Cd1 Ga1 Nd1 [#189], negative charge carriers (e⁻) by HSE06 hybrid DFT -> Seebeck coefficient at 900 K and a carrier concentration of 1e+18 cm⁻³ -25 μV/K, Seebeck coefficient at 900 K and a carrier concentration of 1e+19 cm⁻³ -25 μV/K, Seebeck coefficient at 900 K and a carrier concentration of 1e+20 cm⁻³ -28 μV/K, Seebeck coefficient at 900 K and a carrier concentration of 1e+21 cm⁻³ -41 μV/K
Hf1 Ni3 [#166], negative charge carriers (e⁻) by HSE06+SOC -> Seebeck coefficient at 900 K and a carrier concentration of 1e+18 cm⁻³ 5 μV/K, Seebeck coefficient at 900 K and a carrier concentration of 1e+19 cm⁻³ 5 μV/K, Seebeck coefficient at 900 K and a carrier concentration of 1e+20 cm⁻³ 4 μV/K, Seebeck coefficient at 900 K and a carrier concentration of 1e+21 cm⁻³ 0 μV/K